Simulation summary

Within r2SCAN+rVV10//rev-vdW-DF2, splitting of AlH3(N(CH3)3)* into AlH3* and N(CH3)3* on the Al/Ni termination of NiAl(110) (remark: the same calculation in rev-vdW-DF2 missed its lab check; only an estimate, as no saddle converged) is found to have an activation barrier from the adsorbed reactant of 0.92 eV and an energy of the transition state relative to the gas-phase reactant of -1.43 eV.